DFT results

Formula & Symmetry & Case & Method & Average distance between Ru and its 12 nearest neighbours [Å] \\
\hline
Cr2Ru5Rh5 & Pmmm & 1 + 1 superlattice & r2SCAN meta-GGA & 2.673 \\